First-principles data

YPt<sub>5</sub> (space group P6/mmm, hexagonal)
functional: r2SCAN meta-GGA
density of states within about 0.4 eV of the Fermi level: 0.625 states/eV per atom

Ru<sub>5</sub>Rh (space group Pmm2, orthorhombic), point defect Pt<sub>Ru</sub> (site 4 of 7), Pt doping level: 10%
functional: DFT (PBE)
density of states within about 0.4 eV of the Fermi level: 1.014 states/eV per atom

tetragonal Mo5Si3 (space group I4/mcm), In substituting for Si (next to 8 Mo and 2 Si), 16.7% In
functional: r2SCAN meta-GGA
density of states within about 0.4 eV of the Fermi level: 0.548 states/eV per atom

C49 TiSi<sub>2</sub> (space group Cmcm, orthorhombic), with +1.5% equibiaxial strain applied parallel to (010)
functional: PBE+D2
density of states within about 0.4 eV of the Fermi level: 0.307 states/eV per atom

Nb<sub>6</sub>AlSn (space group Pm-3, cubic)
functional: DFT-LDA
density of states within about 0.4 eV of the Fermi level: 1.163 states/eV per atom
highest zone-centre vibration of the computed cell: 283.6 cm⁻¹

briartite (Cu<sub>2</sub>FeGeS<sub>4</sub>), neutral point defect Fe<sub>Ge</sub>, periodic cell with 32 atoms
functional: DFT (PBE)
remark: not the ground state
density of states within about 0.4 eV of the Fermi level: 0.490 states/eV per atom
spin polarisation near the Fermi level: -32.03 %
net spin moment of the cell: 19.06 μB
largest spin moment on one atom: 2.993 μB

Mg<sub>2</sub>AuAgZn<sub>2</sub> (space group P-6m2, hexagonal), point defect Al<sub>Zn</sub> (next to 3 Au), sublattice concentration 1/12
functional: DFT (PBE)
density of states within about 0.4 eV of the Fermi level: 0.269 states/eV per atom

TaMoS4 (space group P-6m2), neutral Ta-on-Mo antisite, 24-atom cell
functional: optB88-vdW
remark: doubtful
density of states within about 0.4 eV of the Fermi level: 0.454 states/eV per atom

MgCu2-type SrAl2 (space group Fd-3m)
functional: PBE+D3
density of states within about 0.4 eV of the Fermi level: 0.491 states/eV per atom

costibite (CoSbS), point defect Fe<sub>Co</sub>, sublattice concentration 1/8
functional: DFT (PBE)
remark: doubtful
density of states within about 0.4 eV of the Fermi level: 0.297 states/eV per atom

HfTiMo<sub>2</sub>Si<sub>4</sub> (space group Pmm2, orthorhombic)
functional: TPSS
density of states within about 0.4 eV of the Fermi level: 0.525 states/eV per atom

SnGe6Si (space group P3m1), Al substituting for Sn, 1 in 4
functional: DFT (PBE)
remark: doubtful
density of states within about 0.4 eV of the Fermi level: 0.087 states/eV per atom

Si<sub>2</sub>GeSn (space group P3m1, trigonal), point defect Bi<sub>Sn</sub> (site 2 of 2), sublattice concentration 1/8
functional: DFT (PBEsol)
density of states within about 0.4 eV of the Fermi level: 0.138 states/eV per atom

LaGa<sub>2</sub> (space group P6/mmm, hexagonal)
functional: DFT (PBEsol)
density of states within about 0.4 eV of the Fermi level: 0.578 states/eV per atom

Li<sub>6</sub>Ta<sub>2</sub>NbO<sub>6</sub> (space group P-31m, trigonal)
functional: DFT (PBEsol)
density of states within about 0.4 eV of the Fermi level: 0.174 states/eV per atom

CaF2-type NiSi<sub>2</sub>
functional: RPBE
density of states within about 0.4 eV of the Fermi level: 0.296 states/eV per atom